DFT results

PBEsol ΔSCF on r2SCAN+rVV10 geometries gives a surface Hf atom (bonded to 6 O, and to N of the adsorbate; 0.8 Å below the adsorbate-free surface's top heavy atom; one of 2 alike) beside intact adsorbed Zr(NMe2)4 on bare monoclinic HfO2(-111) (coverage 0.76 per nm²) (remark: its lab check passed, but had no case like this; its calibration, in a metal, may not carry over; less sure for a transition metal in a compound) a core-level Hf 4f7/2 binding energy (from the vacuum level of the adsorbate-free surface, calibrated to one measured line) of 21.02 eV.